DFT results

At the DFT-r2SCAN level, the O interstitial solute at the 86° (8 -9 1 5)/(4 -3 -1 -15) asymmetric GB in hcp-Ru (number 42 of 143 candidate sites, most stable first, ranked by a machine-learned force field, solute areal density 0.97 nm⁻²) (remark: not checked against measurements) shows a segregation energy E_seg, referenced to the lowest-energy site in bulk Ru (negative means segregation is favorable) of -1.70 eV.